Simulation summary

* AgTaO3 (space group C2/m), -1.6% biaxial strain in the (010) plane: GGA-PBEsol lowest optical phonon at the zone centre (negative if imaginary) 36.18 cm⁻¹, mean electronic relative permittivity 5.226, long-wavelength refractive index (mean over directions) 2.286
* Sc2FeRuIn2 (space group Amm2): SOGGA shear modulus (Hill average) 62.88 GPa, Young's modulus (Hill average) 161.1 GPa, Poisson's ratio (Hill average) 0.281, longitudinal speed of sound in a polycrystal 5.175 km/s, transverse speed of sound in a polycrystal 2.858 km/s, elastic Debye temperature 367.8 K